Computed values

Formula, Symmetry, System, Functional, Result
Ge2H12B2N2, P2_1/c, at 4 GPa, r2SCAN+rVV10, longest distance from B to its first shell of neighbours 1.215 Å; change in volume -17.01 %
orthorhombic dichromium boride, -, uniaxial strain ε = +4.5% along [100], DFT-r2SCAN, longest distance from B to its first shell of neighbours 2.275 Å; mean transverse strain -0.907 %
CoPdB2, P21/c, -1% uniaxial strain along [010], DFT-PBEsol, longest distance from B to its first shell of neighbours 1.829 Å; mean transverse strain 0.429 %
FeB-type titanium monoboride, -, -, DFT-r2SCAN, longest distance from B to its first shell of neighbours 1.811 Å